{"formula": "Zr2NbB6", "sg": "#191", "xc": "the RPA on formation and cohesion (on r2SCAN's orbitals)", "remark": "from hcp Zr", "RPA energy of formation ΔE_f [eV atom⁻¹]": -0.96}
{"formula": "Cd2BeO3", "sg": "#36", "xc": "the study of doping limits (r2SCAN, against HSE06's band edges)", "CBM energy minus n-type Fermi-level pinning energy [eV]": -1.25, "lowest Fermi level attainable by p-type doping, referenced to the VBM [eV]": 0.68}